Calculated properties

When the band of the twist of BH2 bonded to Ge and Si (mixed with the Ge-B stretch of BH2 bonded to Ge and Si; the higher in wavenumber of 2 such; one mode per cell) at the reacting site after the step BH3(g) + H* → BH2* + H2(g) (at a surface Ge atom next to Si) on H-covered Si(001)-2×1 (2.4 nm² cell) is calculated with rev-vdW-DF2 (remark: the product may have lower forms), the harm. freq. is 609 cm^-1.